DFT results

According to DFT-r2SCAN, YCo3 (R-3m) has a net magnetic moment μ of 0.98 Bohr magnetons per atom. In experiments on it, the saturation moment per atom is 0.38 μB (crystalline, average Co moment). At the r2SCAN+D3(BJ) level, ZrS3 (P21/m) (+6.75% shear strain between [001] and [010]) shows an E_strained − E_unstrained of 5.853 meV/atom and a stress in shear of 1.256 GPa. According to DFT-r2SCAN, Pb3HfTiMnO9 (P3m1) has a directional harmonic mean hole mass ⟨1/mh*⟩⁻¹ of 0.480 m_0 and a largest single-site spin moment (m_max) of 2.764 μ_B. According to DFT-PBEsol, WAu3 (Pmmn) has a mean atomic volume of 16.5 Å³/atom.